r2SCAN meta-GGA run on interstitial hydrogen at the (210)[001] Σ5 symmetric tilt grain boundary of L1₂ Al3Sc, most stable interstitial site, one solute atom per 1.12 nm² (remark: not checked against measurements) finished: interstitial segregation energy with respect to bulk Al3Sc (negative if segregation is exothermic) = -0.47 eV
HSE06 on r²SCAN+rVV10 geometries run on perovskite SrTiO3 with 1 La for Sr and 1 Al for Ti in 4 formula units, lowest arrangement found, (001) film at -2% biaxial strain, space group P2 (remark: not checked against measurements; for one orientation of the dopants) finished: calculated energy gap = 3.58 eV
r²SCAN + dilute-defect thermodynamics run on titanium monosilicide (Pnma), 0.2 at.% excess Ti (remark: this method missed its lab check on diffusion in compounds; a lower path may exist) finished: Arrhenius activation energy of Da for the Si antisite-vacancy pair at 300 °C, including defect formation and migration = 13.92 eV
r²SCAN with a full core hole run on amorphous In-Ga-Zn-O (In:Ga:Zn = 5:1:3), O atom (of a hydroxyl; neighbours Zn at 2.03 Å (which has 4 O), Zn at 2.08 Å (4 O), In at 2.28 Å (6 O); H at 0.996 Å; 1.0 Å from the defect) at interstitial H (charge +1; as a hydroxyl; nearest metals Zn at 2.3 Å, Zn at 2.6 Å, In at 2.6 Å, In at 2.6 Å and Ga at 2.8 Å), 1 eV broadening, energy scale calibrated to ZnO's measured peak (remark: such values missed their lab check; a learned potential made the glass) finished: O K-edge XANES onset energy at σ = 0.25 Mb = 533.70 eV, O K-edge XAS centroid (528–548 eV) = 539.24 eV, E_peak of the O K-edge absorption (single peak) = 538.6 eV
HSE06 hybrid DFT run on missing O atom near the interface of amorphous SiO2 with amorphous InGaZnO4, atomistic model 2, 5.2 Å into the amorphous InGaZnO4 from interface 1, at a site bonded to 1 Ga + 1 In + 2 Zn (remark: one site in one model; a nearby site is lower; a lower state of another sort isn't counted; not converged with the cell's size; a lower structure may be missing; this method missed its lab check) finished: defect effective U parameter centered on charge state +1 = -1.05 eV
HSE06-D3(BJ)//r²SCAN+rVV10 run on α-quartz SiO2(0001) with 9.7 geminal silanols per nm², etch step (*O)2Si(OH)2 + H2O(g) + H2O(g) → (*O)Si(OH)3 + *OH + H2O(g) (H2O breaking the Si-O back bond, with a second H2O as the proton's relay), 1.44 nm² cell (remark: r2SCAN+rVV10 missed its lab check on barriers) finished: forward barrier from the adsorbed state = 2.11 eV, relative TS energy (separated reactants = 0) = 1.03 eV, reverse barrier height measured from the adsorbed product state = 0.68 eV
CCSD(T)//ωB97X-D3(BJ) run on gaseous OEt, name: ethoxyl radical (remark: a structure keeps a stray imaginary mode) finished: adiabatic EA = 1.66 eV
ωB97M-V/C-PCM//B3LYP-D4 run on aqueous cleavage of the B-O bond of B(OH)2-OH by H2O2 (keeping its O-O bond), 3 further explicit waters, etchant at 1 mol/L, associative path (remark: this method missed its lab check; the change with temperature is unreliable) finished: log10(k_Eyring/s⁻¹) per bond at 80 °C with 1 mol/L etchant = 1.7
ωB97M-V//ωB97X-D3(BJ) run on gaseous MoClBr4⁺, cation of: tetrabromochloromolybdenum (remark: a ground state's spin is unsure) finished: GS spin multiplicity = 1
optB88-vdW//r²SCAN+rVV10 run on NH2/NH-terminated amorphous Si3N4 (4.3 NH2/nm², 4.3 NH/nm²), reaction [C5H8O2]H* + RuO4 → [C5H8O2]ORuO2(OH)* at a full inhibitor layer of pivalic acid (bound by tBuCOOH + NH2* → C5H9O2* + NH3; 3.4 per nm²), 1.16 nm² cell (remark: not checked against measurements; an unconfirmed saddle; its edge-sharing tetrahedra may be unusually reactive; its electronic state is in doubt; one patch of a glass that a learned potential made; the slab has a lower form) finished: activation energy Ea referenced to the adsorbed state = 1.31 eV
HSE06 on r²SCAN geometries run on amorphous In-Ga-Zn-O (In:Ga:Zn = 3:2:1), Zn atom (bonded to 5 O; 4.00 Å from the defect) at an O vacancy (charge 0; the missing O was bonded to 3 In and 1 Ga; nearest metals Ga at 1.4 Å, In at 1.8 Å, In at 2.3 Å, In at 2.9 Å and Ga at 3.7 Å) (remark: such values missed their lab check; a learned potential made the glass; the structure isn't a minimum in HSE06) finished: C_Q(⁶⁷Zn) = -24.2 MHz
harmonic transition-state theory on optB88-vdW//rev-vdW-DF2 run on splitting of an AlI adsorbate into aluminum and iodine adatoms on the Al3Ta(110) face terminated by its aluminum layer (remark: the same calculation in rev-vdW-DF2 missed its lab check on barriers; the surface itself rearranges; the saddle has no imaginary mode on a rigid slab) finished: log10(k1/s⁻¹), forward step, T = 200 °C = 11.4, log10(k1/s⁻¹), forward step, T = 300 °C = 11.6, log10(k1/s⁻¹), forward step, T = 400 °C = 11.8